- hexagonal-diamond Ge (space group P63/mmc), (11-20) surface, 6.0 Å film, hydrogen-capped: DFT (LDA) (remark: doubtful: it includes the strain energy of another functional's geometry) γ (relative to bulk and molecular H2) 0.182 J m-2
- Ti5VO10 (space group Amm2): DFT (PBEsol) E_f -2.93 eV atom⁻¹
- NiAg3, slab model of the (111) surface, thickness of about 9 Å, with substitution of the outermost Ag by Cd: DFT (LDA) calculated band gap Eg 0.00 eV
- Cs2LiSbCl6 (space group P4/mmm): MACE-MPA-0 (machine-learned potential) mean atomic volume 31.6 Å3/atom
- ordered In0.5Ga0.5Se (space group P-3m1): DFT (LDA) (remark: doubtful: the gap is so narrow that the bands may be inverted) directional harmonic mean hole mass ⟨1/mh*⟩⁻¹ 0.077 m₀
- ordered MgZnSi0.5Ge0.5O4 (space group Imm2): rigid-ion Morse (force field) shear sound speed (polycrystalline) 4.327 km/s, elastic Debye temperature θD 669.1 K
- PdTeSe (space group P3m1): r2SCAN+rVV10 (remark: doubtful: it includes the strain energy of another functional's geometry) E_f -0.34 eV atom⁻¹
- r-TiAl2, (001)-oriented surface, thickness t = 18.1 Å: DFT (r2SCAN) density of states within about 0.2 eV of the Fermi energy 0.398 states/eV per atom
- IrNi3GeSi3 (space group Pm): r2SCAN+rVV10 E_f -0.48 eV atom⁻¹
- NiCuAl2 (space group P4/mmm): DFT (PBEsol) cell length a 2.890 Å, c 5.877 Å
- WIr3O8 (space group Cmmm), neutral H(i) defect, 24-atom supercell, referenced to the pure elements: r2SCAN+rVV10 (remark: doubtful: it includes the strain energy of another functional's geometry) energy of formation -0.08 eV
- TiMoS2Se2 (space group P-6m2), neutral S(Se) defect, 24 atoms per supercell: DFT (r2SCAN) (remark: doubtful) density of states within about 0.4 eV of the Fermi energy 0.324 states/eV per atom
- ordered Sn0.2Si0.8C (space group R3m), Ga(Si) defect (site 2 of 4), 1 out of 12: DFT (r2SCAN) (remark: doubtful) M_tot per cell 0.264 Bohr magnetons, largest atomic spin magnetic moment 0.043 Bohr magnetons
- In2GaAl2Sb5 (space group R3m), (11-20) surface, 4.5 Å film: DFT (PBE) E_vac − E_CBM 3.78 eV
- Ba2SnTiO6 (space group Amm2): DFT (r2SCAN) calculated band gap Eg 2.80 eV
- ordered W0.5Mo0.5SeTe (space group P-6m2), P(Se) defect, 12.5% P doping: rev-vdW-DF2 (remark: doubtful: the moment doesn't fit the electron count, so bands are partly filled on this k-mesh) M_tot per cell 0.519 Bohr magnetons, largest atomic spin magnetic moment 0.063 Bohr magnetons
- cubic Mg2Ge: DFT (r2SCAN) mean atomic volume 21.5 Å3/atom
- L12 TiZn3 (space group Pm-3m), (111)-oriented surface, thickness t = 13.4 Å: DFT (PBEsol) surface energy γ 1.62 J m-2
- Si3C (space group P3m1): GFN1-xTB (tight binding) density of states within about 0.4 eV of the Fermi energy 0.180 states/eV per atom
- MoGaAs (space group I4mm): DFT (PBEsol) E_f -0.28 eV atom⁻¹
- ordered Mg0.5Hg0.5S0.75Se0.25 (space group R3m), (11-20)-oriented surface, thickness t = 10.5 Å: PBE+D3(BJ) VBM depth below vacuum 5.89 eV
- GaAl2P2As (space group Imm2), (010)-oriented surface, thickness t = 3.9 Å: DFT (LDA) (remark: doubtful: it includes the strain energy of another functional's geometry) surface energy γ 0.81 J m-2
- 2H-AlP, (11-20)-oriented surface, thickness t = 9.7 Å: PBEsol+D3(BJ) VBM depth below vacuum 5.61 eV
- Al3BN4 (space group Cmc21), neutral Cu interstitial, 32-atom cell, from the pure elements: r2SCAN+D3(BJ) (remark: doubtful: it includes the strain energy of another functional's geometry) energy of formation 6.48 eV